First-principles data

r²SCAN+D3(BJ) run on orthorhombic GaAl4NAs4 [Imm2] finished: computed lowest direct bandgap = 0.279 eV
OFR2 run on MnFe2Ni [P4/mmm], -1.6% biaxial strain in the (001) plane (remark: doubtful) finished: DOS near EF (about ±0.2 eV) = 0.940 states/eV per atom, mean carrier speed at the Fermi energy = 3.387 10⁵ m/s, near-EF spin polarization = 12.72 %, largest single-site spin moment (m_max) = 1.986 Bohr magnetons
DFT-PBEsol run on tetragonal Ag3VSe4 [P-42m] finished: energy relative to the P-43m ordering = 37.80 meV per atom
GLLB-SC run on monoclinic C8H18N2O4 [C2/m] finished: computed bandgap energy = 8.1 eV